ωB97M-V/SMD//B3LYP-D4 gives the first transition state in the aqueous oxidation of the Si-Ge bond of Si(GeH₃)(OH)₂-GeH₃ (a cluster model of SiGe) by HO₂⁻ (1 further explicit water, etchant at 1 mol/L, multistep oxidation; at this point: Si-O forms) a Wiberg index of the scissile Si–Ge bond to the leaving group of 0.87, an IAO partial charge of the central Si of 1.20 e, an intrinsic atomic orbital (IAO) charge of the departing germanium of 0.13 e and a Wiberg index of the developing Si···O bond of 0.20.